Simulation summary

C on Si's site near the interface of SiO2 on the polar faces of 4H-SiC, 3.8 Å into the 4H-SiC from interface 2, the C face, (000-1), of 4H-SiC against SiO2, at a site bonded to 4 C | HSE06 (remark: one site in one model; one charge is only metastable; its depth differs with its charge; this method missed its lab check) | thermodynamic transition level ε(+1/0) relative to the 4H-SiC valence band maximum: -0.30 eV | +1/0 defect level measured down from the conduction-band bottom of 4H-SiC: 3.44 eV | +1/0 trap level above the valence band edge of amorphous SiO2: 2.10 eV | E_c − E(+1/0), amorphous SiO2: 5.37 eV